PBEsol+D3(BJ) gives the (11-20) surface of Cd4HgS5 (space group R3m) (8.3 Å film) (remark: doubtful: it includes the strain energy of another functional's geometry) a surface energy of 0.66 J/m². PBEsol gives the (10-10) face of trigonal AuCuSn2 (space group P-3m1, No. 164) (14.9 Å thick film) (remark: doubtful: it includes the strain energy of another functional's geometry) a surface energy of 0.88 J/m². WC predicts that the (111) face of L12 Fe3Pt (8.5 Å thick film) (remark: doubtful: it includes the strain energy of another functional's geometry) has a surface energy of 2.46 J/m². PET-OMAD-S (machine-learned potential) gives the (100) face of triclinic HfO4W (space group P-1, No. 2) (5.0 Å thick film) a surface energy of 1.88 J/m².